We ran r2SCAN on CoNiO2 (R-3m) and found that its unit cell dimension a is 2.790 Å, its c is 16.75 Å, its ρ is 6.598 g/cm³ and its nearest-neighbor distance averaged over all atoms is 1.829 Å.
When TiGaB (P-6m2) (+1% biaxial strain in the (0001) plane) is calculated with PBEsol, the unit cell dimension a is 3.556 Å, the c is 3.316 Å, the ρ is 5.873 g/cm³, the nearest-neighbor distance averaged over all atoms is 2.248 Å, the shortest Ti nearest-neighbour distance is 2.639 Å and the d_max from Ti to its first coordination shell is 2.639 Å.
We ran r2SCAN on YRu2GeSi (I4mm) and found that its unit cell dimension a is 4.198 Å, its c is 9.685 Å, its ρ is 7.623 g/cm³, its nearest-neighbor distance averaged over all atoms is 2.530 Å, its shortest Si nearest-neighbour distance is 2.348 Å and its d_max from Si to its first coordination shell is 2.556 Å.
We ran r2SCAN on CNNaO (R3m) (at 10 GPa) and found that its unit cell dimension a is 3.213 Å, its c is 15.01 Å, its ρ is 2.412 g/cm³, its nearest-neighbor distance averaged over all atoms is 1.457 Å, its shortest O nearest-neighbour distance is 1.220 Å and its d_max from O to its first coordination shell is 1.220 Å. In the lab, CNNaO (F5_1 type, R3m) at ambient pressure shows a density of 1.937 g/cm³. In the lab, CNNaO (R3m) at ambient pressure shows a = 3.576, c = 15.1 Å.